According to band alignment in G0W0 (on r2SCAN's bands), the (10-10) surface of ZnGaIO6 in P321 (remark: about 1.3 eV less on a face of like energy; a learned potential puts a cut that couldn't be used 0.24 J/m² lower) has an ionisation energy by G0W0 of 10.35 eV and an electron affinity by G0W0 at the most stable face of 6.87 eV. At the band alignment in G0W0 (on r2SCAN's bands) level, a (011)-oriented surface of CsKSe2 in Pmc21, orthorhombic shows an ionisation energy by G0W0 of 3.58 eV and an electron affinity by G0W0 at the most stable face of 0.44 eV. According to band alignment in G0W0 (on r2SCAN's bands), a (010)-oriented surface of LiMgGaO3 in Cmc21, orthorhombic (atoms: as cut) has an ionisation energy by G0W0 of 7.50 eV and an electron affinity by G0W0 of 1.75 eV. At the band alignment in G0W0 (on r2SCAN's bands) level, a (100)-oriented surface of SnMoO4F2 in P-1, triclinic shows an ionisation energy by G0W0 of 10.58 eV and an electron affinity by G0W0 at the most stable face of 5.60 eV.